DFT results

[r2SCAN-D4//PBE0-D3(BJ)] gas-phase reaction CH3CH2CH2N(CH3)CH3 → CH3CH2CH2 + N(CH3)2 (remark: not checked against measurements): reaction enthalpy at 298 K = 285.2 kJ mol⁻¹
[PBEsol + Boltzmann transport with electron-phonon scattering] B33 HfNi (Cmcm), axes a < c < b (remark: the same calculation in r2SCAN missed its lab check on Hall coefficients for a constant mean free path; the phonons aren't converged): low-field ordinary Hall constant at 295 K for a field applied along the a direction (positive if hole-like) = -4.53 ×10⁻¹⁰ m³/C, low-field ordinary Hall constant at 295 K for a field applied along the b direction (positive if hole-like) = -2.47 ×10⁻¹⁰ m³/C, weak-field ordinary Hall constant at 295 K for a c-axis field (positive if hole-like) = -2.42 ×10⁻¹⁰ m³/C, direction-averaged ordinary low-field Hall coefficient RH at 295 K (negative for electrons) = -3.14 ×10⁻¹⁰ m³/C, phonon-limited μH at 295 K (from directional averages) = 12 cm² V⁻¹ s⁻¹